Computed values

Ir in Fm-3m, isolated 1.11 nm thick (111) slab, 5 atomic layers thick, top surface covered by an ordered oxygen overlayer at 7.8 atoms nm⁻², T = 300 K, current ∥ [10-1] / PBEsol + non-self-consistent spin-orbit coupling on rescaled r2SCAN geometries (remark: not checked against measurements) / ballistic electrical conductance per unit transverse length: 18.6 G₀/nm / ballistic conductance per unit area: 1.30 ×10¹⁵ S/m² / per-area ballistic conductance ratio (G/A)/(G/A)_bulk: 0.669 / conductivity normalised by its bulk value at the same constant τ: 0.416 / ballistic conductance normalised by that of the bare film for the same transport direction: 0.733
Rh in Fm-3m, isolated 1.76 nm thick (111) slab, 8 atomic layers thick, top surface covered by an ordered oxygen overlayer at 8 atoms nm⁻², T = 300 K, current ∥ [10-1] / DFT-r2SCAN (remark: not checked against measurements; magnetic here, unlike the bulk, perhaps spuriously; functionals differ widely on its moments) / ballistic electrical conductance per unit transverse length: 34.3 G₀/nm / ballistic conductance per unit area: 1.51 ×10¹⁵ S/m² / per-area ballistic conductance ratio (G/A)/(G/A)_bulk: 0.653 / conductivity normalised by its bulk value at the same constant τ: 0.446 / majority-spin ballistic conductance fraction G_maj/(G_maj + G_min): 50 %